Compound, Symmetry, Theory, DOS within ~0.4 eV of EF [states/eV per atom], Electron spin polarization in an energy window around EF [%], Largest atomic spin magnetic moment [Bohr magnetons]
Bi₂InMgMn₄Pd₈, "C2/m, #12", HISS, 0.253, -7.83, 4.606